1. Zn2Hg2SeTe2S (P1): PBEsol mixing enthalpy with respect to Cm Zn4SeTe2S and Cm Hg4SeTe2S 6.318 meV/atom